DFT results

At the DFT-HSE06 level, an Ar interstitial defect in cubic ordered In₀.₂₅Al₀.₇₅P (P4̄3m) (an ordered alloy) shows a nearest-neighbour Ar–Al distance, charge state +2 of 2.47 Å and a nearest-neighbour Ar–Al distance, charge state 0 of 2.55 Å.